First-principles data

r2SCAN+rVV10 gives BeZnAsI in Pna21 a shear modulus G of 22 GPa and a Young's modulus (Y) of 54 GPa. r2SCAN+rVV10 predicts that BaLaSb in No. 129 has a calculated Eg of 0.00 eV. r2SCAN+rVV10 gives the Hf₂Be₃Bi (0001) surface in No. 166 a specific surface energy of 0.25 J/m². DFT (r2SCAN) gives Ag2AuAl in F-43m a shear modulus G of 16 GPa and a Young's modulus (Y) of 46 GPa. DFT (r2SCAN) predicts that the CeOs₂ (100) surface in No. 227 has a specific surface energy of 2.12 J/m². r2SCAN+rVV10 gives AlNbCl8 in P41 a density ρ of 2.27 g/cc, a decomposition energy ΔEd (compound minus competing phases) of 33 meV/atom and a cohesive energy Ec of 3.76 eV/atom. hybrid DFT (HSE06) gives Mg₃Nb₆O₁₁ in No. 164 a calculated smallest valence-to-conduction band separation at the same k-point of 1.68 eV. r2SCAN+rVV10 predicts that RbPaSb2 in R-3m has a volume of 37.3 Å^3/atom. HSE06, as a correction to r2SCAN+rVV10 gives the (010) surface of Ba2(PO4)I in Pbcm (against: Si) an ionization potential from the HSE06 hybrid functional of 6.58 eV and a HSE06 electron affinity of 1.29 eV. G₀W₀@r2SCAN predicts that SrTeO3 in P21/c has a calculated G₀W₀ gap of 5.93 eV. r2SCAN+rVV10 predicts that the Li₂Ca₆Mg₃ZrS₁₂ (10-2) surface in No. 8 has a specific surface energy of 0.61 J/m². r2SCAN+rVV10 gives the (11-20) surface of Nb3V2Ge3C in P63/mcm a specific surface energy of 2.30 J/m². DFT (r2SCAN) gives Sc₄N₃H₃ in No. 12 a volume of 11.0 Å^3/atom. r2SCAN+rVV10 predicts that Ba₄As₂Br in No. 166 has a volume of 44.5 Å^3/atom. DFT (r2SCAN) gives the neutral S vacancy (VS) in Na₂Mo₂S₃ in No. 2 (sulfur-rich environment) a formation enthalpy of 2.76 eV. r2SCAN+rVV10 gives the (111) surface of KTcO4 in Pbcn a specific surface energy of 0.26 J/m². DFT (r2SCAN) predicts that Fe₂Pd in No. 227 (elements: metals) has a lowest E_f (antisite pair) of 1.03 eV. RPBE gives the MgCr₃N₄ (100) surface in No. 65 (slab: large) a ΔE_H (RPBE) of -0.39 eV, a ΔE_Cl (RPBE) of -1.16 eV and a RPBE adsorption energy difference E_ads(H) − E_ads(Cl) of 0.77 eV. DFT (r2SCAN) gives NaMnW₂O₈ in No. 2 a bulk modulus B0 of 38 GPa. hybrid DFT (HSE06) gives CuGaSi₂O₆ in No. 15 a calculated Eg of 2.90 eV. hybrid DFT (HSE06) gives CaPbMgTe₃ in No. 156 a calculated smallest valence-to-conduction band separation at the same k-point of 2.01 eV and a calculated band gap with SOC of 1.25 eV. hybrid DFT (HSE06) predicts that sphalerite (ZnS) has a calculated smallest valence-to-conduction band separation at the same k-point of 3.38 eV. Experimentally, ZnS (F-43m) has a band gap of 3.68 eV (zinc blende, direct, bulk). DFT (r2SCAN) predicts that ZrRu₂Si₂ in No. 139 has a shear modulus G of 91 GPa and a Young's modulus (Y) of 237 GPa. DFT (r2SCAN) predicts that the CuAl2-type Cr₂B (103) surface (spin polarization neglected) has a specific surface energy of 3.93 J/m².